First-principles data

AlAg₂Ti (space group Fm3̄m) by AM05 -> DOS within ~0.2 eV of E_F 0.551 states/eV per atom, ⟨v_F⟩ 4.142 10⁵ m/s
WVNbTi (space group F4̄3m) by PBEsol+SOC -> DOS within ~0.2 eV of E_F 1.682 states/eV per atom, ⟨v_F⟩ 3.747 10⁵ m/s
Pd₄W (space group I4/m) by GGA-PBEsol -> DOS within ~0.2 eV of E_F 0.744 states/eV per atom, Hill shear modulus 96.27 GPa, modulus of elasticity (Hill average) 255.4 GPa, single-crystal elastic constant C11 347.1 GPa, single-crystal elastic constant C12 174.7 GPa, single-crystal elastic constant C13 207.7 GPa
YCo2B2 (space group Fddd) by r2SCAN-L -> DOS within ~0.2 eV of E_F 0.451 states/eV per atom
WGe₂ (tungsten digermanide) (space group I4/mmm), -2% biaxial strain parallel to (001) by DFT-LDA -> DOS within ~0.2 eV of E_F 0.304 states/eV per atom, ⟨v_F⟩ 5.059 10⁵ m/s, E(ε) − E(0) 17.59 meV per atom, mean biaxial stress (tension positive) -9.708 GPa
HgScAu2Si2 (space group P-6m2), +4.5% biaxial strain in the (0001) plane, other dimensions held by HSE -> DOS within ~0.2 eV of E_F 0.264 states/eV per atom, E(ε) − E(0) 47.24 meV per atom, mean biaxial stress (tension positive) 7.324 GPa
IrPtCu2 (space group P4mm), on the lattice of IrNiCu2 by DFT-LDA -> DOS within ~0.2 eV of E_F 0.795 states/eV per atom, ⟨v_F⟩ 3.910 10⁵ m/s
Co₄WTa (space group Cmmm) by vdW-DF2 -> DOS within ~0.2 eV of E_F 1.504 states/eV per atom, spin polarization P close to the Fermi level -62.17 %, max. atomic spin moment m_s 0.721 μ_B
YAu3B2 (space group P6/mmm) by r²SCAN -> DOS within ~0.2 eV of E_F 0.517 states/eV per atom, Drude ħω_p (rms average over x, y and z) 5.821 eV, ħω_p,ab 5.169 eV, ω_p ∥ c 6.944 eV, product of resistivity and electron mean free path, averaged over directions 9.543 10⁻¹⁶ Ω m², resistivity–mean free path product in the basal plane 11.69 10⁻¹⁶ Ω m²
AuSbAs (space group P3m1) by r2SCAN+SOC -> DOS within ~0.2 eV of E_F 0.432 states/eV per atom, ⟨v_F⟩ 9.801 10⁵ m/s
Zn₄MoZr (space group F4̄3m), +1% biaxial strain parallel to (111) by GGA-PBEsol -> DOS within ~0.2 eV of E_F 0.455 states/eV per atom, E(ε) − E(0) 2.662 meV per atom, mean biaxial stress (tension positive) 2.809 GPa
PtAuMoTa (space group Pmmm), at the lattice parameters of TaMoRhPt by r²SCAN -> DOS within ~0.2 eV of E_F 0.910 states/eV per atom, ⟨v_F⟩ 3.661 10⁵ m/s